Computed values

amorphous indium gallium zinc oxide with an atomic ratio of In:Ga:Zn = 3:1:1, In atom (neighbours O at 2.07, 2.10, 2.10, 2.14 and 2.43 Å; nearest metal Ga at 3.38 Å; 2.8 Å from the defect) at interstitial H (charge +1; as a hydroxyl; nearest metals In at 2.5 Å, In at 2.8 Å, In at 2.9 Å, In at 3.1 Å and In at 3.1 Å) | LAK ΔSCF on r2SCAN geometries (remark: not checked against measurements; a learned potential made the glass; without the cell's charged background, about 0.2 eV higher per unit of positive charge) | core-level In 3d binding-energy shift (relative to its element's mean in the defect-free film): 0.55 eV
β-Si3N4(0001) with 6.0 surface NH2 and 6.0 surface NH species per square nanometre, reaction N-H* + SiH2(NEt2)2 → N-SiH2(NEt2)* + HNEt2 (first ligand exchange), 1.50 nm² slab cell | RPBE//r2SCAN+rVV10 (remark: r2SCAN+rVV10 missed its lab check on barriers) | activation barrier (from the adsorbed state): 1.65 eV | transition-state energy (relative to the separated reactants): 2.04 eV | reverse barrier (from the adsorbed products): 1.70 eV | overall barrier (largest rise from any state to a later one, desorption included): 2.04 eV
Si(100)-(2×1), with one H on each dimer atom, reaction Si-H* + BCl3 → Si-BCl2* + HCl (ligand exchange on a hydrogen-ended surface), 1.18 nm² cell | transition-state theory on ωB97M-V//r2SCAN+rVV10 (remark: not checked against measurements) | log10 of the rate constant of crossing the barrier in s⁻¹ (from the adsorbed state, 300 °C): -2.6 | log10 of the rate constant of crossing the barrier in s⁻¹ (from the adsorbed state, 400 °C): -0.3
gas-phase reaction BH3(NHMe2) → BH3 + HNMe2 | r2SCAN-D4//PBE0-D3(BJ) (remark: this method missed its lab check) | bond dissociation enthalpy at 298 K: 159.3 kJ/mol
bare ruthenium(0001), reaction HfCp(OMe)3 → C8H13HfO3* + H* (by C-H scission; HfCp(OMe)3 = (cyclopentadienyl)trimethoxohafnium) at a full inhibitor layer of acetylacetone (enol) (bound by Hacac → C5H7O2* + ½ H2; 2.5 per nm²), lateral cell area: 1.57 nm² | r2SCAN+rVV10 (remark: the inhibitors move aside, over an unknown barrier) | Bader charge of the reacting Ru atom at the transition state: 0.10 e | Bader charge of the reacting C atom at the transition state: -0.28 e | Bader charge of the reacting H atom at the transition state: 0.00 e
clean AlN(10-10), C atom (in CH3O; bonded to 3 H and O) of reacted MeOH (split into CH3O (on Al) and H (on N)), coverage = 1.08/nm2 | r2SCAN ΔSCF on r2SCAN+rVV10 geometries (remark: not checked against measurements; other products may be lower) | core-level C 1s binding-energy shift (relative to C bonded to 3 H and O in gaseous MeOH): -2.09 eV | initial-state part of the C 1s shift (relative to C bonded to 3 H and O in gaseous MeOH): -0.67 eV | final-state (screening) part of the C 1s shift (relative to C bonded to 3 H and O in gaseous MeOH): -1.42 eV
nitrogen substituting for oxygen in amorphous indium gallium oxide with In:Ga = 3:1, at an O position whose bonds to In were 2.15, 2.16, 2.17 and 2.21 Å long before the defect was created | r2SCAN (remark: a learned potential made the glass; not checked against measurements, and a related check on crystals missed; one site in one model; includes a lasting rearrangement of the glass) | transition level above valence band (+1/-1): 0.35 eV
peroxo species hosting self-trapped holes (charge state +2) in amorphous In-Ga-Zn-O (cation composition 10:1:1), on atoms within a few Å of an O site at the VBM, initial bond lengths O–Ga 1.89 Å and O–In 2.10, 2.25, 2.38 Å | HSE06 (remark: a learned potential made the glass; not checked against measurements, and a related check on crystals missed; a single hole may be bound too weakly; one site in one model; includes a lasting rearrangement of the glass) | transition level below conduction band (+2/+1): 0.79 eV | transition level above valence band (+2/+1): 1.37 eV
amorphous indium gallium zinc oxide with an atomic ratio of In:Ga:Zn = 1:3:6, O atom (of those within 4 Å) whose 1s level changes most at an O vacancy (charge 0) | r2SCAN with half a core hole (remark: such values missed their lab check; a learned potential made the glass; some sites may ionize in a larger cell; some sites include a lasting rearrangement of the glass) | centroid of the O K-edge absorption (over 528 to 548 eV, with 1 eV broadening, calibrated to ZnO's measured peak, mean over 17 sites): 538.83 eV | centroid of the O K-edge absorption (over 528 to 548 eV, with 1 eV broadening, calibrated to ZnO's measured peak, lowest of 17 sites): 538.50 eV | centroid of the O K-edge absorption (over 528 to 548 eV, with 1 eV broadening, calibrated to ZnO's measured peak, highest of 17 sites): 539.34 eV | scatter (1σ) of the centroid of the O K-edge absorption (over 17 sites): 0.25 eV | centroid of the O K-edge absorption (over 528 to 548 eV, with 1 eV broadening, calibrated to ZnO's measured peak, mean over the 3 sites where it's bonded to 2 Ga and 1 Zn): 539.04 eV | centroid of the O K-edge absorption (over 528 to 548 eV, with 1 eV broadening, calibrated to ZnO's measured peak, mean over the 6 sites where it's bonded to 1 Ga and 3 Zn): 538.91 eV
amorphous SiO2 with 4.1 OH per nm², reaction O-H* + MoO2Cl2 → O-MoO2Cl* + HCl at a full inhibitor layer of butylphosphonic acid (bound by BuPO3H2 + OH* → PC4H10O3* + H2O; 3.4 per nm²), 1.45 nm² cell, gas at 10 Pa | transition-state theory on optB88-vdW//r2SCAN+rVV10 (remark: not checked against measurements; an unconfirmed saddle; one patch of a glass that a learned potential made; the separated products may be too high; the slab has a lower form; with estimated vibrations) | log10 of the net rate per site in s⁻¹, ignoring competing reactions (250 °C): -12.0 | log10 of the net rate per site in s⁻¹, ignoring competing reactions (400 °C): -9.4 | log10 of the net rate per site in s⁻¹, ignoring competing reactions (550 °C): -7.7
zirconium nitride (ZrN) in Fm-3m, Na in an interstitial position (Na_i) | optB86b-vdW on r2SCAN geometries (remark: not checked against measurements) | solution energy (against bulk Na): 8.67 eV
surface decomposition of Rh(CO)* to Rh* + CO* over Rh(111) | optB88-vdW//rev-vdW-DF2 (remark: this method puts whole depositions too far uphill) | reaction energy (each species adsorbed separately): 0.18 eV
hydroxylated α-Al2O3(0001) surface with 15.3 bridging OH groups per nm², surface O atom (bonded to H and 2 Al, and to Al of the adsorbate; level with the adsorbate-free surface's top heavy atom; one of 2 alike) beside the adsorbed product of the step O-AlCl2* + H2O → O-AlCl(OH)* + HCl (earlier: AlCl3 monomer binds at O-H and loses Cl as HCl), coverage = 0.73/nm2 | r2SCAN+rVV10 (remark: the product may have lower forms) | bond length O-H: 0.97 Å | shortest bond length O-Al: 1.90 Å | longest bond length O-Al: 2.00 Å | bond length O-Al (to the adsorbate): 1.99 Å
product complex for the gas-phase silylation reaction IrCl3 + Si2H6 → Ir(SiH3)Cl2 + SiH3Cl, total spin 1 | PW6B95-D3(BJ)//ωB97X-D3(BJ) (remark: not checked against measurements; strong spin-orbit coupling is left out) | enthalpy at 298 K relative to the separated reactants: -191.9 kJ/mol
amorphous indium gallium zinc oxide with an atomic ratio of In:Ga:Zn = 4:1:1, O atom (bonded to 3 In; 3.53 Å from the defect) at an O vacancy (charge +2; the missing O was bonded to 3 In and 1 Ga; nearest metals Ga at 2.1 Å, In at 2.5 Å, In at 2.5 Å, In at 2.6 Å and Zn at 2.8 Å) | HSE06 on r2SCAN geometries (remark: such values missed their lab check; a learned potential made the glass) | quadrupole coupling C_Q of ¹⁷O: 3.16 MHz
amorphous HfO2 film with TiN(001) top and bottom electrodes and 5.2 × 10¹⁴ cm⁻² of extra oxygen, N atom (bonded to 5 Ti at 2.05 to 2.18 Å; 3.4 Å from the defect's centre; in the electrode's outer plane) at Mg on Hf's site (3.1 Å into the amorphous HfO2 from the electrode's outer plane) in a stack | PBEsol ΔSCF on r2SCAN geometries (remark: atoms' shifts narrowly missed their lab check; one small model of the interface; the stack has a lower, rebuilt form) | core-level N 1s binding-energy shift (relative to the same atom without the defect): -0.24 eV | initial-state part of the N 1s shift (relative to the same atom without the defect): -0.29 eV | final-state (screening) part of the N 1s shift (relative to the same atom without the defect): 0.05 eV
tungsten (W) in Im-3m, step running along the [001] direction on the (110) facet, non-reconstructed (210) vicinal slab, 1 ML step height, 6.7 Å terrace width | LDA on rescaled PBEsol geometries (remark: the same calculation in r2SCAN+rVV10 missed its lab check) | step formation energy per period: 953 meV | step formation energy per length: 303.2 meV/Å
Int2 (WO2(OH)-OWO2OH + H2SO4, W–O cleavage, WO3 cluster model, aq.), 3 further explicit waters, etchant at 1 mol/L, its parts already together, a path on which the metal first binds the new group; at this point: with the bond whole and a new group other than water on the metal | B3LYP-D4/C-PCM | W-O distance (bond to the leaving group): 1.940 Å
zincblende Ge0.5Si0.5, Au replacing Ge (Au_Ge), ordered cell, defect charge -1 | r2SCAN (remark: rough, as its electronic state depends on the k-points; sensitive to a small gap between the defect's levels) | on-site force constant of Au (softest direction): 8.7 eV/Å² | on-site force constant of Au (intermediate direction): 12.1 eV/Å² | on-site force constant of Au (stiffest direction): 12.3 eV/Å²
gas-phase dissociative ionization e⁻ + HfCp(NH2)2 → HfCp(NH2)⁺ + NH2 + 2 e⁻ | ωB97M-V//ωB97X-D3(BJ) (remark: not checked against measurements) | thermochemical threshold energy at 0 K: 10.36 eV
dissociation of adsorbed CH3C into adsorbed CH2C and H on Ir(211) | harmonic transition-state theory on RPBE//rev-vdW-DF2 | log10 of the forward rate constant in s⁻¹ (200 °C): 6.0 | log10 of the forward rate constant in s⁻¹ (300 °C): 7.2 | log10 of the forward rate constant in s⁻¹ (400 °C): 8.0 | log10 of the backward rate constant in s⁻¹ (300 °C, per site at unit coverages): 6.3
amorphous Ga-Zn oxide (Ga:Zn = 2:1), O vacancy holding one H (charge 0; as H on metal; the missing O was bonded to 2 Ga and 1 Zn; nearest metals Ga at 1.9 Å, Ga at 2.0 Å, Zn at 2.1 Å, Ga at 2.6 Å and Zn at 3.1 Å) | r2SCAN (remark: not checked against measurements; a learned potential made the glass; this form is never the stable one in HSE06) | standard deviation of the whole ESR pattern from In, Ga and H hyperfine splittings: 86.3 mT | standard deviation of the whole ESR pattern from In, Ga and H hyperfine splittings (without the nucleus that adds most): 5.9 mT | participation ratio of the spin (as a share of a cell of about 170 atoms): 0.036
monoclinic hafnia in P21/c, interstitial As diffusion, path: the lowest for long-range travel along one line, charge +3 | PBEsol (remark: not checked against measurements) | lowest principal value of the saddle's elastic dipole less the ground state's orientation average (positive if it expands the crystal): 1.4 eV | middle principal value of the saddle's elastic dipole less the ground state's orientation average (positive if it expands the crystal): 4.8 eV | highest principal value of the saddle's elastic dipole less the ground state's orientation average (positive if it expands the crystal): 9.3 eV
gas-phase dissociation Hf(OiPr)4⁺ → Hf(OiPr)3⁺ + OiPr | ωB97M-V//ωB97X-D3(BJ) (remark: not checked against measurements) | dissociation energy at 0 K: 2.20 eV
rocksalt titanium carbide in Fm-3m, C-vacancy-assisted migration of C-site B, path: the lowest for long-range travel | r2SCAN (remark: a rival form or path lies close; not checked against measurements) | migration volume (positive if pressure raises the barrier): 4.4 Å³ | slope of the migration barrier with tensile biaxial strain in the (001) plane (minimum over orientations): -165 meV/% | slope of the migration barrier with tensile biaxial strain in the (001) plane (maximum over orientations): -77 meV/% | slope of the migration barrier with tensile strain under uniaxial stress along [100] (minimum over orientations): -71 meV/% | slope of the migration barrier with tensile strain under uniaxial stress along [100] (maximum over orientations): 0 meV/%
interstitial molecular O2 in amorphous InGaZnO4, site beside a cavity, triplet O2 when q = 0, metal-bonded through only one O, O–Zn bond length 2.46 Å | HISS (remark: a learned potential made the glass; not checked against measurements, and a related check on crystals missed; one site in one model) | transition level below conduction band (0/-2): 1.22 eV | transition level below conduction band (0/-1): 1.77 eV | transition level below conduction band (-1/-2): 0.68 eV
the reaction Mo(PhEt)* + O* → Mo(cyclo[C(CHCH3)CHCHCHCHCH])* + OH* on Mo(110), PhEt: ethylbenzene | RPBE//rev-vdW-DF2 | activation barrier from the separately adsorbed reactants: 1.51 eV
gaseous CoH(CO)⁺, quartet, cation of: carbonylhydridocobalt | r2SCAN-D4//ωB97X-D3(BJ) (remark: a ground state's spin is unsure) | electronic energy of the doublet relative to the quartet: -0.13 eV
amorphous indium gallium zinc oxide with an atomic ratio of In:Ga:Zn = 4:2:3, O atom (bonded to 3 In and 1 Zn; 3.27 Å from the defect) at interstitial H (charge +1; as a hydroxyl; nearest metals Zn at 2.4 Å, In at 2.5 Å, Zn at 2.5 Å, In at 2.6 Å and In at 2.6 Å) | r2SCAN (remark: such values missed their lab check; a learned potential made the glass) | quadrupole coupling C_Q of ¹⁷O: 2.72 MHz | field-gradient asymmetry η: 0.55
gaseous iPrCp, name: isopropylcyclopentadienyl radical | binary-encounter-Bethe (BEB) theory on Hartree-Fock orbitals with an ωB97M-V threshold (remark: not checked against measurements; its ionization threshold is unsure) | total electron-impact ionization cross section at 50 eV: 17.3 Å² | total electron-impact ionization cross section at 70 eV: 18.4 Å² | total electron-impact ionization cross section at 100 eV: 17.9 Å² | total electron-impact ionization cross section at 200 eV: 14.2 Å² | total electron-impact ionization cross section at 500 eV: 8.30 Å² | total electron-impact ionization cross section at 1000 eV: 5.03 Å²
the gas-phase reaction GeMe3(hfac) → GeMe3 + hfac, hfac: hexafluoroacetylacetonato | CCSD(T)//PBE0-D3(BJ) (remark: not checked against measurements) | bond dissociation enthalpy at 298 K: 373.3 kJ/mol
Cl on O's site in amorphous In-Ga-Zn oxide (In:Ga:Zn = 1:1:4), at an O site originally bonded to Zn at 1.94 Å, Zn at 1.99 Å, Zn at 2.01 Å, Zn at 2.02 Å | HISS (remark: a learned potential made the glass; not checked against measurements; one site in one model; may include the glass's own relaxation) | transition level below conduction band (+1/-1): -0.68 eV